DFT results

Sb2Al2P3As (space group P3m1) by GGA-PBEsol => density of states within about 0.2 eV of the Fermi energy 0.375 states/eV per atom
AlB2-type VB<sub>2</sub> by r2SCAN meta-GGA => density of states within about 0.2 eV of the Fermi energy 0.378 states/eV per atom, average v<sub>F</sub> 5.142 10⁵ m/s
IrCuAl<sub>2</sub> (space group P4/mmm, No. 123) by GGA-PBE => density of states within about 0.2 eV of the Fermi energy 0.266 states/eV per atom, average v<sub>F</sub> 7.027 10⁵ m/s
BaPt<sub>2</sub> (space group Fd-3m, No. 227) by LDA (VWN) => density of states within about 0.2 eV of the Fermi energy 0.567 states/eV per atom
face-centered cubic Au by DFT-LDA => density of states within about 0.2 eV of the Fermi energy 0.286 states/eV per atom, average v<sub>F</sub> 13.30 10⁵ m/s, directionally averaged bare plasma frequency 8.918 eV, orientationally averaged ρλ figure of merit 8.364 10⁻¹⁶ Ω m²; vs expt.: plasma energy = 8.89 eV (Drude fit to optical data)
211 MAX phase Nb<sub>2</sub>AlC, 2 GPa by WC => density of states within about 0.2 eV of the Fermi energy 0.390 states/eV per atom
LiIrIn<sub>2</sub> (space group Fm-3m, No. 225) by GGA-PBEsol => density of states within about 0.2 eV of the Fermi energy 0.363 states/eV per atom, average v<sub>F</sub> 9.015 10⁵ m/s, shear modulus (VRH average) 43.71 GPa, isotropic Young's modulus in the Voigt–Reuss–Hill (VRH) scheme 116.8 GPa, elastic stiffness c11 143.2 GPa, elastic stiffness c12 106.4 GPa
CuSn<sub>3</sub> (space group P4/mmm, No. 123) by DFT-LDA => density of states within about 0.2 eV of the Fermi energy 0.432 states/eV per atom
HfTaC2 (space group P4/nmm), on the lattice of HfZrC2 by r2SCAN meta-GGA (remark: doubtful) => density of states within about 0.2 eV of the Fermi energy 0.282 states/eV per atom
L12 TiPd3 (space group Pm-3m) by DFT-LDA (remark: doubtful) => density of states within about 0.2 eV of the Fermi energy 0.315 states/eV per atom
fluorite-type NbH2 (space group Fm-3m) by DFT-LDA => density of states within about 0.2 eV of the Fermi energy 0.312 states/eV per atom, average v<sub>F</sub> 5.677 10⁵ m/s
HfTiGe2Si2 (space group F222) by GGA-PBE => density of states within about 0.2 eV of the Fermi energy 0.349 states/eV per atom
VWCO (space group R3m, No. 160) by r2SCAN meta-GGA => density of states within about 0.2 eV of the Fermi energy 0.469 states/eV per atom, average v<sub>F</sub> 4.437 10⁵ m/s, directionally averaged bare plasma frequency 5.113 eV, ħω_p,ab 6.163 eV, Drude ħω_p (c-axis component) 1.571 eV, orientationally averaged ρλ figure of merit 9.443 10⁻¹⁶ Ω m²
nickeline (NiAs) (space group P6<sub>3</sub>/mmc, No. 194), 2 GPa by GGA-PBEsol => density of states within about 0.2 eV of the Fermi energy 0.542 states/eV per atom, average v<sub>F</sub> 5.918 10⁵ m/s, shear modulus (VRH average) 55.09 GPa, isotropic Young's modulus in the Voigt–Reuss–Hill (VRH) scheme 148.6 GPa, elastic stiffness c11 224.8 GPa, elastic stiffness c12 144.5 GPa
hexagonal ReB<sub>2</sub> by WC => density of states within about 0.2 eV of the Fermi energy 0.211 states/eV per atom
HfWN<sub>2</sub> (space group P-6m2, No. 187) by GGA-PBEsol => density of states within about 0.2 eV of the Fermi energy 0.170 states/eV per atom, average v<sub>F</sub> 2.804 10⁵ m/s, shear modulus (VRH average) 208.7 GPa, isotropic Young's modulus in the Voigt–Reuss–Hill (VRH) scheme 514.4 GPa, elastic stiffness c11 600.2 GPa, elastic stiffness c12 191.6 GPa